Computed values

## hexagonal Laves phase Os2Y
RPBE + Boltzmann transport results
remark: the same calculation in r2SCAN missed its lab check; the phonons aren't converged; the lattice has imaginary phonons at 295 K in one or more functionals; the mean free path is too short for Boltzmann transport to be reliable
electron mean free path λ along a at 295 K, from the ρλ product and the phonon-limited resistivity: 1.17 nm
electron mean free path λ along c at 295 K, from the ρλ product and the phonon-limited resistivity: 1.15 nm
current-weighted electron mean free path along the a axis at 295 K: 1.45 nm
current-weighted electron MFP along c at 295 K: 1.31 nm

## bare bixbyite In2O3(111), reaction In* + CH3SH(g) → In(SCH3)* + H* (on O) at a top In atom (originally bonded to 5 O), 1.78 nm² cell
RPBE//r2SCAN+rVV10 results
remark: not checked against measurements; a state may be metastable
energy change on ligand uptake: -0.68 eV

## non-crystalline In–Ga–Zn oxide with [In]:[Ga]:[Zn] = 10:1:1, In atom (bonded to 5 O; 3.00 Å from the defect) at an O vacancy holding one H (charge -1; as H on metal; the missing O was bonded to 3 In; nearest metals In at 1.8 Å, In at 2.2 Å, In at 2.2 Å, In at 2.9 Å and In at 3.6 Å)
r²SCAN results
remark: such values missed their lab check, which had only other elements; a learned potential made the glass; it may ionize in a larger cell; metals trap two of the electrons, and in HSE06 such forms are almost never as stable as charge +1
¹¹⁵In nuclear quadrupole coupling constant (C_Q): -93 MHz
asymmetry parameter η of the electric field gradient tensor: 0.41

## one Mo atom on a substrate-free 1H-MoTe2 single layer with an isolated Te vacancy in the upper atomic plane of Te, at the highest point of the minimum-energy path through the sheet
r2SCAN+rVV10 results
sheet distortion energy (E_dist): 4.25 eV

## non-crystalline In–Ga–Zn oxide with [In]:[Ga]:[Zn] = 1:1:4, O atom (bonded to 1 In and 3 Zn at 1.89 to 2.23 Å), non-defective cell, melt-quench realization 6
LAK on r2SCAN geometries results
remark: such values missed their lab check; a learned potential made the glass
nuclear quadrupole coupling constant C_Q of ¹⁷O: -2.06 MHz

## amorphous In-Ga-Zn oxide (In:Ga:Zn = 3:2:1), In atom (bonded to 6 O; 3.39 Å from the defect) at an O vacancy (charge +2; the missing O was bonded to 1 In and 2 Ga; nearest metals In at 2.3 Å, Ga at 2.3 Å, Ga at 2.4 Å, In at 2.9 Å and In at 3.4 Å)
LAK on r2SCAN geometries results
remark: such values missed their lab check, which had only other elements; a learned potential made the glass; includes a lasting rearrangement of the glass
¹¹⁵In nuclear quadrupole coupling constant (C_Q): -80 MHz

## gas-phase dissociative ionization e⁻ + AlH(NMe2)2 → AlH(NMe2) + NMe2⁺ (rearranged) + 2 e⁻
B2GP-PLYP-D3(BJ)//ωB97X-D3(BJ) results
remark: not checked against measurements
Eth (thermochemical, 0 K): 9.64 eV

## unmodified nickel (111), ordered monolayer of the phosphonic acid C6H7O3P (R-PO(OH)2 → RPO3H* + ½ H2, R = phenyl), coverage 4.81 molecules nm⁻², 2 per surface cell
rev-vdW-DF2 results
remark: not checked against measurements
per-molecule reaction energy ΔEr (from the uncoated surface and gaseous reactant, ΔEr < 0 favorable): -1.69 eV
SAM formation energy per area vs the unfunctionalized surface and gas-phase precursor (favorable when negative): -8.1 eV/nm²
work function of the bare surface: 5.36 eV

## adsorbate-free GaN(10-10), band of the antisymmetric Ga-N stretch of N bonded to three Ga and Si (the higher in wavenumber of 2 such; one mode per cell) at the reacting site after the step SiMe3(NMe2) → SiMe3* + NMe2*, A_cell = 1.0 nm²
PBEsol results
remark: not checked against measurements; the product may have lower forms; rough, from few k-points
total in-plane IR intensity per cell (both components added): 380 km/mol

## short-circuited capacitor of tetragonal P4mm PbZr0.5Ti0.5O3(001) with TiN(001) electrodes, 17 cation planes thick, ending in (Zr,Ti)O2, ordered alloy, rock-salt TiN strained to fit the film, abrupt single-domain model, planes counted from the interface that the polarization points away from
r2SCAN+rVV10 results
remark: not checked against measurements; the electrode is strained by up to 5.5%
avg. cation Bader charge, cation plane no. 7: 2.46 e
avg. cation Bader charge, cation plane no. 8: 1.40 e
avg. cation Bader charge, cation plane no. 9: 2.46 e
avg. cation Bader charge, cation plane no. 10: 1.40 e
avg. cation Bader charge, cation plane no. 11: 2.46 e
avg. cation Bader charge, cation plane no. 12: 1.40 e

## bare Al(111), Cl atom (in Cl4Ta; bonded to Ta, and to Al of the surface; one of 2 alike) of the adsorbed product of the step TaCl5 → TaCl4* + Cl*, coverage 0.91 per nm²
r2SCAN ΔSCF on r2SCAN+rVV10 geometries results
remark: not checked against measurements; the product may have lower forms
ΔEB(Cl 2p3/2) + Φ(adsorbate-free surface), relative to the average over 5 Cl bonded to Ta in gaseous TaCl5: -2.80 eV
initial-state part of the Cl 2p3/2 shift (relative to Cl bonded to Ta in gaseous TaCl5, a mean over 5 such atoms, after adding the adsorbate-free surface's work function): -0.58 eV
final-state (screening) part of the Cl 2p3/2 shift (relative to Cl bonded to Ta in gaseous TaCl5, a mean over 5 such atoms, after adding the adsorbate-free surface's work function): -2.22 eV

## Rh–O bond scission of RhO* to Rh* + O* over Rh(100)
harmonic transition-state theory on RPBE//rev-vdW-DF2 results
log10(kf/s⁻¹) at 200 °C: 10.4
log10(kf/s⁻¹) at 300 °C: 10.8
log10(kf/s⁻¹) at 400 °C: 11.2
log10 of the reverse reaction rate per site in s⁻¹ at unit coverages and 300 °C: 9.0

## bulk ZnTe (F-43m) in which 3.12% of the tellurium sites are occupied by bromine (impurity density 5.6×10²⁰ cm⁻³), neutral dopant repeated periodically, cell clamped at the dopant-free r2SCAN+rVV10 lattice, SO coupling ignored
LAK on r2SCAN geometries results
remark: the same calculation in HSE06 missed its lab check
optical band gap widening of the undoped host with the same number of electrons in the rigid-band model: 0.530 eV
optical effective mass for the same electron doping modeled by a rigid Fermi-level shift in the undoped host: 0.254 m_e
unscreened plasma energy of the undoped host in the rigid-band approximation at the same electron concentration: 1.74 eV

## non-crystalline In–Ga–Zn oxide with [In]:[Ga]:[Zn] = 2:3:1, O atom (bonded to 3 Ga; 2.36 Å from the defect) at an O vacancy holding one H (charge -1; as H on metal; the missing O was bonded to 1 In, 2 Ga and 1 Zn; nearest metals Zn at 1.6 Å, Ga at 2.0 Å, Ga at 2.1 Å, In at 2.5 Å and Ga at 2.9 Å)
r²SCAN results
remark: such values missed their lab check; a learned potential made the glass; it may ionize in a larger cell; metals trap two of the electrons, and in HSE06 such forms are almost never as stable as charge +1
nuclear quadrupole coupling constant C_Q of ¹⁷O: 4.56 MHz
asymmetry parameter η of the electric field gradient tensor: 0.89

## wurtzite AlN (P63mc, hexagonal), germanium replacing aluminum adjacent to a vacant nitrogen site, charge -2, atom: Al with 3 N at 1.88 to 1.91 Å and 1 Ge at 2.36 Å, 2.4 Å from the defect
HSE06 ΔSCF on r2SCAN geometries results
remark: such values missed their lab check, which had only other elements
Al 2p core-electron binding energy shift (ΔCEBE) relative to the pristine lattice: -1.57 eV

## 4H-SiC (P63mc), interstitial As, 4H polytype, neutral, 1 unpaired electron, 1e20 defects/cm³, averaged over directions
HSE06 (partly with r2SCAN force constants) + T-matrix and Boltzmann transport results
remark: the same calculation in r2SCAN missed its lab check; leaves out scattering by the defect's spin or reorientation; from a small supercell, whose images affect the defect strongly
lattice contribution to thermal conductivity at 300 K including boundary scattering with Lb = 20 nm: 21.6 W/m-K
lattice contribution to thermal conductivity at 300 K including boundary scattering with Lb = 100 nm: 40.1 W/m-K
lattice contribution to thermal conductivity at 300 K including boundary scattering with Lb = 1000 nm: 64.4 W/m-K